Calculated properties

When the reaction toluidine → C7H8N* + H* (by C-H scission; toluidine = p-toluidine) on Mo(110) (clean surface) (1.12 nm² cell) is calculated with r²SCAN+rVV10 (remark: this method missed its lab check on barriers), the transition-state energy relative to the adsorbed state is 0.46 eV and the ΔE<sub>TS</sub> (vs. separated reactants) is -3.10 eV.
We ran DD-r²SCAN on F on O's site next to a vacancy of O in monoclinic HfO2 (P21/c) (on the O site with 3 Hf neighbours at a mean 2.08 Å and the O site with 3 Hf neighbours at a mean 2.08 Å, net spin 0 μB at charge +3 and 1 μB at charge +2) (remark: the pair isn't bound at some charges; such values missed their lab check) and found that its luminescence band width at 0 K for capture of an electron by the defect with charge +3 is 0.52 eV.
We ran harmonic transition-state theory on rev-vdW-DF2 on the elementary step Cu(CH<sub>3</sub>)* + * → Cu* + CH<sub>3</sub>* on Cu(111) (remark: this method missed its lab check on barriers) and found that its log₁₀ of the forward rate constant k<sub>f</sub> (s⁻¹) at 200 °C is 6.7, its log₁₀ of the forward rate constant k<sub>f</sub> (s⁻¹) at 300 °C is 7.7, its log₁₀ of the forward rate constant k<sub>f</sub> (s⁻¹) at 400 °C is 8.3 and its log10 of the reverse reaction rate per site in s⁻¹ at unit coverages and 300 °C is 10.4.
When the gas-phase dissociative electron attachment e⁻ + In(C5Me5)Me2 → InMe2 + C5Me5⁻ is calculated with r²SCAN-D4//ωB97X-D3(BJ) (remark: not checked against measurements), the E<sub>th</sub> (thermochemical, 0 K) is 0.92 eV.
We ran ωB97M-V//ωB97X-D3(BJ) on the gas-phase ion-pair formation e⁻ + IrMe2 → IrMe⁺ + CH3⁻ + e⁻ (remark: not checked against measurements) and found that its E<sub>th</sub> (thermochemical, 0 K) is 10.85 eV.
We ran RPBE on r²SCAN+rVV10 geometries on single rhenium adatom on suspended monolayer SnS<sub>2</sub> (1T polytype) without defects (remark: not checked against measurements; a trap on the path costs more to leave) and found that its cross-layer diffusion barrier starting at the landing site is 1.53 eV.
When cleavage of the Si–C bond in SiF<sub>3</sub>-CH<sub>3</sub>, a molecular model of low-k organosilicate glass, by the NH<sub>2</sub>O⁻ ion in water (3 further explicit waters, etchant at 1 mol/L, associative path) is calculated with PBE0-D3(BJ)/SMD//B3LYP-D4 (remark: this method missed its lab check), the product-complex free energy at 25 °C, referenced to the free reactants is -129.8 kJ mol⁻¹.
We ran HSE06 ΔSCF on r²SCAN geometries on an O atom (neighbours Ga at 1.91 Å (which has 4 O), In at 2.14 Å (5 O), Zn at 2.20 Å (3 O), In at 2.21 Å (4 O); 2.54 Å from the defect) at an O vacancy holding one H (charge +1; as H on metal; the missing O was bonded to 1 In, 1 Ga and 2 Zn; nearest metals Zn at 1.7 Å, Zn at 1.9 Å, Ga at 2.2 Å, In at 2.5 Å and Zn at 3.1 Å) in low-density a-InGaZnO<sub>4</sub> (ρ = 4.75 g/cm³) (remark: not checked against measurements; a learned potential made the glass; without the cell's charged background, about 0.2 eV higher per unit of positive charge) and found that its O 1s binding energy relative to the average for oxygen in the defect-free film is 0.85 eV.
We ran a collision-limit estimate on PBE0-D3(BJ) on the gas-phase reaction SiH3(hfac) → SiH3 + hfac (hfac: hexafluoroacetylacetonato) (remark: not checked against measurements) and found that its log10 of the upper limit to the high-pressure-limit rate constant (s⁻¹) at 200 °C is -23.3, its log10 of the upper limit to the high-pressure-limit rate constant (s⁻¹) at 300 °C is -15.8 and its log10 of the upper limit to the high-pressure-limit rate constant (s⁻¹) at 400 °C is -10.6.
We ran harmonic transition-state theory on RPBE//rev-vdW-DF2 on SiBr<sub>4</sub>_ads → SiBr<sub>3</sub>_ads + Br_ads on silicon-terminated TaSi<sub>2</sub>(10-12) and found that its log10 of the reverse reaction rate per site in s⁻¹ at unit coverages and 300 °C is 0.2 and its log10 of the reaction probability per gas-surface collision at 300 °C is -11.7.
We ran HSE06-D3(BJ)//r²SCAN+rVV10 with a ωB97M-V cluster correction on the reaction SiH2Cl2(g) → SiH2Cl* + Cl* (dissociative adsorption) at two bonded surface atoms (bare Si and bare Si) on otherwise H-passivated Si(110) surface (1.25 nm² cell) (remark: r2SCAN+rVV10 missed its lab check on barriers) and found that its forward reaction barrier from the adsorbed state is 0.10 eV, its relative energy of the transition state (zero = separated reactants) is -0.40 eV, its reverse activation energy is 1.95 eV and its overall barrier height, largest energy difference between any state and a later, higher one is 0.10 eV.
When Al substituting for one Ru atom at a depth of 0.7 Å in Ru(10-10) is calculated with r²SCAN+rVV10 on rescaled rev-vdW-DF2 geometries (remark: the same calculation in rev-vdW-DF2 missed its lab check on pure metals), the E<sub>f</sub>(Al_Ru) with respect to solid Al and Ru is -1.66 eV and the segregation energy relative to the equivalent site 4.6 Å below the surface (negative if this site is favored) is -1.00 eV.
We ran HSE06 on r²SCAN geometries on InGaZnO4 (R3m) with Si on 25% of the In sites (3.1×10²¹ cm⁻³) (crystal with Ga and Zn in separate layers, periodic array of neutral dopants, at the undoped r2SCAN lattice, no spin-orbit coupling) (remark: not checked against measurements) and found that its band velocity at the Fermi surface normalized to the undoped band's (corrected for the dopant array's band folding) is 0.96, its band-unfolding weight on the Fermi surface is 85 %, its Si contribution to the band at the Fermi level is 2.1 % and its projected weight of the undoped band on the atom to be replaced, at the Fermi surface is 5.7 %.
When Ti(C2H4)I3 adsorbed on Al-terminated γ-TiAl(110) is calculated with RPBE//rev-vdW-DF2 (remark: the same calculation in rev-vdW-DF2 missed its lab check; some starts fell apart, so it may be short-lived), the formation energy relative to Ti(s), CH<sub>4</sub>(g), HI(g) and H<sub>2</sub>(g) is -1.96 eV.
When the reaction 2 NH2* → NH3* + NH* on N/Ti-terminated TiN(100) is calculated with rev-vdW-DF2, the breaking N-H bond distance at the TS is 1.29 Å, the N···H distance in the TS geometry (bond making) is 1.34 Å, the ν<sub>imag</sub> of the transition state (magnitude, slab frozen) is 1142 cm-1, the net charge on the adsorbate at the saddle point (Bader partitioning) is -0.95 e and the ZPE(TS) − ZPE(reactant state) is -0.08 eV.
When Ga<sub>0.75</sub>Sc<sub>0.25</sub>N with 8.33% cation-site Lu doping in the layered-hexagonal (h-BN-type) phase, layers held planar (stress-free, one quasi-random Ga32Sc12Lu4N48 cell) is calculated with DFT (r2SCAN) (remark: not checked against measurements), the a-axis lattice parameter is 3.468 Å and the lattice parameter c is 4.608 Å.
We ran DFT (r2SCAN) on a Zn atom (bonded to 4 O at 1.94 to 2.03 Å) in amorphous In-Zn oxide (In:Zn = 1:5) (defect-free, quenched sample 2) (remark: such values missed their lab check; a learned potential made the glass) and found that its ⁶⁷Zn quadrupolar coupling constant C_Q is 19.9 MHz and its asymmetry parameter of the nuclear quadrupole interaction is 0.79.
We ran DFT (r2SCAN) on the single Shockley stacking fault (3,1) on (0001) in SiC (P63mc) (4H polytype, Zhdanov numbers counted towards the Si face, under 3% compressive strain along the plane's normal, counting the work against that constant stress) and found that its excess volume per unit fault area, ΔV/A is 0.003 Å and its fault-induced potential step ΔV (electron potential energy), crossing towards the cation face is -0.008 eV.
When antipolar orthorhombic (Pbca) ZrO2 with La on 6.25% of the cation sites and compensating vacancies on 1.56% of the O sites, with the dopants filling adjacent cation planes in turn, normal to the polar phase's b axis (stress-free, Zr30La2O63 cell) is calculated with DFT (r2SCAN) (remark: not checked against measurements), the minimum pseudocubic lattice parameter is 5.078 Å, the intermediate pseudocubic lattice parameter is 5.141 Å and the long-axis lattice parameter of the pseudocubic cell is 5.297 Å.
We ran RPBE//rev-vdW-DF2 on SiCl<sub>3</sub>CH<sub>3</sub>* → SiCl<sub>2</sub>CH<sub>3</sub>* + Cl* on Ru/Si-terminated RuSi(110) with the CsCl structure (remark: DFT didn't follow the whole path; the reactant is unbound in this method, so this means little) and found that its intrinsic activation energy of the surface step, from the adsorbed reactant is 0.93 eV.
We ran rev-vdW-DF2//r²SCAN+rVV10 on iPrOH adsorbed on bare Cu2O(111) (coverage 0.81 per nm², intact) and found that its binding energy to the surface (negative if bound) is -1.23 eV.
When Bi_Ti in a-Ti<sub>42</sub>C<sub>17</sub>N<sub>41</sub> (mean over sites) is calculated with PBEsol on r²SCAN geometries (remark: not checked against measurements; a learned potential made the glass), the substitution energy with bulk Bi and bulk Ti as reference states is 6.72 eV.
We ran HISS on an O vacancy with added N near the interface of amorphous Al2O3 on amorphous InGa3Zn2O8 (0.4 Å into the amorphous Al2O3 from interface 2) (remark: one site in one model; includes a wider rearrangement of the stack; a lower structure may be missing; an unsure charge correction; not checked against measurements) and found that its detachment energy of nitrogen as a free atom when the Fermi level lies at the valence band edge of amorphous InGa<sub>3</sub>Zn<sub>2</sub>O<sub>8</sub> is 7.70 eV and its energy released on binding a free N atom, with the Fermi level at mid-gap of amorphous InGa<sub>3</sub>Zn<sub>2</sub>O<sub>8</sub> is 3.89 eV.
When the process CrO<sub>2</sub>Br(g) + e⁻ → CrOBr(g) + O⁺(g) + 2e⁻ is calculated with PBE0-D3(BJ)//ωB97X-D3(BJ) (remark: not checked against measurements), the E<sub>th</sub> (thermochemical, 0 K) is 18.05 eV.